DFT results

crystal  space group  case  theory  remark  result
monoclinic CsK<sub>3</sub>Si<sub>2</sub>As<sub>4</sub>  Cm, no. 8  -  HSE  -  calculated bandgap energy 1.66 eV
orthorhombic Be<sub>2</sub>Se<sub>3</sub>  Pnma, no. 62  spin polarization neglected  r2SCAN+rVV10  -  calculated bandgap energy 0.28 eV
monoclinic Co1 Fe1 Ge2  P2_1  (10-2) face  r²SCAN  -  work function Φ 4.57 eV
triclinic K<sub>12</sub>BaY<sub>13</sub>BiS<sub>25</sub>  P1, no. 1  -  r²SCAN  -  heat of formation -2.15 eV atom⁻¹
MoFeSi  Pnma  -  r2SCAN+rVV10  -  density ρ 7.68 g cm⁻³; decomposition energy ΔE<sub>d</sub> (compound minus competing phases) 40 meV atom⁻¹; cohesive energy E<sub>c</sub> 5.56 eV atom⁻¹; DOS at the Fermi level 0.51 per eV per atom
monoclinic CsBiHf<sub>2</sub>S<sub>6</sub>  C2/m, no. 12  -  r2SCAN+rVV10  -  volume 31.3 Å3/atom
Be2GaGeSiN5  C222  (150) surface  r²SCAN  -  surface energy γ 2.56 J m⁻²
rhombohedral Ca<sub>2</sub>SbI  R-3m, no. 166  sodium incorporated on the calcium sublattice (Na<sub>Ca</sub>)  a hydrogen-like model (on r2SCAN+rVV10's band mass)  a hydrogen-like estimate  dopant acceptor ionization energy E<sub>A</sub> − E<sub>V</sub> 0.08 eV; energy separation between the deepest defect level and the nearest band edge 0.08 eV